{"formula": "MnCdSeTe", "sg": "#160", "case": "↑↓↑↓ spin stacking of (101̄0) planes", "xc": "PBEsol", "total magnetic moment per atom [μ_B/atom]": 0.00}
{"formula": "Nb₃CN₂", "sg": "#59", "case": "ε_biax = -1% in the (001) plane", "xc": "PBE", "volume [Å3/atom]": 10.9}
{"formula": "ordered NbS₀.₅SeTe₀.₅", "sg": "#156", "case": "ordered P3m1 structure with 8% unlike-atom pairs", "xc": "SCAN", "density of states within about 0.4 eV of the Fermi energy [states/eV per atom]": 0.736}
{"formula": "NiAg2", "sg": "I4/mmm", "xc": "PBEsol", "theoretical density [g/cm³]": 10.50, "⟨dNN⟩ [Å]": 2.642, "a [Å]": 2.770, "length of lattice vector c [Å]": 11.31, "average distance from the Ag site to its 12 nearest neighbors [Å]": 2.764}
{"formula": "ordered Mg₀.₅Zn₀.₅S₀.₅Se₀.₅", "sg": "#156", "case": "ε_biax = +3% in the (0001) plane", "xc": "GW (G0W0 from PBE)", "calculated smallest valence-to-conduction band gap at the same k-point [eV]": 2.656}
{"formula": "ZrGe₂SiO₈", "sg": "#12", "xc": "MACE-MPA-0 (machine-learned potential)", "volume [Å3/atom]": 10.0}
{"formula": "Ge₂Ga₂Te₅", "sg": "#160", "case": "ε_biax = +0.75% in the (0001) plane", "xc": "LDA", "E_strained − E_unstrained [meV per atom]": 0.865, "average in-plane stress (tensile positive) [GPa]": 0.700}
{"formula": "InSn3", "sg": "Fm-3m", "case": "+1.6% uniaxial strain along [111]", "xc": "PW91", "remark": "doubtful", "Fermi-surface average of vF [10⁵ m/s]": 10.43}
{"formula": "RbBiRu2O6", "sg": "P4/mmm", "xc": "MACE-MPA-0 (machine-learned potential)", "stiffness matrix element C44 [GPa]": 59.51, "Voigt-Reuss-Hill Poisson ratio ν_VRH": 0.338, "aggregate compressional wave velocity VP [km s⁻¹]": 5.571, "vt (polycrystal) [km s⁻¹]": 2.758, "elastic-constant Debye temperature TD [K]": 394.1}
{"formula": "AuAsP2Se7", "sg": "C2", "xc": "PBEsol", "average electron effective mass [mₑ]": 0.39}
{"formula": "CrW₂O₉", "sg": "#65", "case": "in the W₂MoO₉ lattice", "xc": "PBEsol", "remark": "doubtful", "density of states within about 0.4 eV of the Fermi energy [states/eV per atom]": 0.259}
{"formula": "Sc₂O₂Se", "sg": "#139", "xc": "MACE-MPA-0 (machine-learned potential)", "lowest optical phonon frequency at Γ (imaginary shown as negative) [cm-1]": 21.45}